1. Al8P3As5 in Pm, -2.4% uniaxial strain along [001]: PET-OMat-S (machine-learned potential) volume 22.2 Å³ per atom
2. Cs2TaNbO6 in Pmm2: GGA-PBE (remark: doubtful) mean electron effective mass 0.52 electron masses
3. rock-salt BaS in Fm-3m, at a pressure of 0.5 GPa: GW (G₀W₀@LDA) calculated band gap 3.61 eV [lab value: BaS (rock salt, Fm-3m) at ambient pressure: band gap = 3.78 eV (indirect)]
4. monoclinic PbGeSi2O8 in C2/m: DFT-LDA (remark: doubtful: it includes the strain energy of another functional's geometry) formation energy -2.20 eV per atom